CCSD(T)//ωB97X-D3(BJ) run on gas-phase dissociation GeMe2I → GeMe2 + I (remark: not checked against measurements; a structure keeps a stray imaginary mode) finished: bond dissociation energy (BDE) at 0 K = 1.83 eV
B2GP-PLYP-D3(BJ)//ωB97X-D3(BJ) run on gas-phase dissociation ZrCpBr3 → ZrCpBr2 + Br (remark: not checked against measurements) finished: bond dissociation energy (BDE) at 0 K = 4.18 eV
ωB97M-V//ωB97X-D3(BJ) run on the gas-phase dissociation GeHCl → GeH + Cl (remark: not checked against measurements) finished: bond dissociation energy (BDE) at 0 K = 4.03 eV
CCSD(T)//ωB97X-D3(BJ) run on gas-phase dissociation AlCl2(OMe) → AlCl2 + OCH3 (remark: not checked against measurements) finished: bond dissociation energy (BDE) at 0 K = 4.93 eV
r2SCAN-D4//ωB97X-D3(BJ) run on gas-phase dissociation GaH3(NMe3) → GaH2(NMe3) + H (remark: not checked against measurements) finished: bond dissociation energy (BDE) at 0 K = 3.45 eV
PBE0-D3(BJ)//ωB97X-D3(BJ) run on gas-phase dissociation c-C4H6F2 → C4H6F (SMILES F[C]1CCC1) + F, parent molecule: 1,1-difluorocyclobutane (remark: not checked against measurements) finished: bond dissociation energy (BDE) at 0 K = 5.07 eV
PBE0-D3(BJ)//ωB97X-D3(BJ) run on the gas-phase dissociation SnCl3(NH2) → SnCl2(NH2) + Cl (remark: not checked against measurements) finished: bond dissociation energy (BDE) at 0 K = 3.51 eV
ωB97M-V//ωB97X-D3(BJ) run on gas-phase dissociation OEt → HCHO + CH3, parent molecule: ethoxyl radical (remark: not checked against measurements; a structure keeps a stray imaginary mode) finished: bond dissociation energy (BDE) at 0 K = 0.61 eV
CCSD(T)//ωB97X-D3(BJ) run on the gas-phase dissociation TeCl(NCO) → TeCl + NCO (remark: not checked against measurements) finished: bond dissociation energy (BDE) at 0 K = 2.51 eV
CCSD(T)//ωB97X-D3(BJ) run on the gas-phase dissociation TaMeCl → TaMe + Cl (remark: not checked against measurements; a ground state's spin is unsure) finished: bond dissociation energy (BDE) at 0 K = 4.72 eV
CCSD(T)//ωB97X-D3(BJ) run on cleavage of the NCCC–H bond in gas-phase HC3N, parent molecule: cyanoacetylene (remark: not checked against measurements) finished: bond dissociation energy (BDE) at 0 K = 5.80 eV
ωB97M-V//ωB97X-D3(BJ) run on gas-phase dissociation SnMe2F → SnMeF + CH3 (remark: not checked against measurements) finished: bond dissociation energy (BDE) at 0 K = 1.31 eV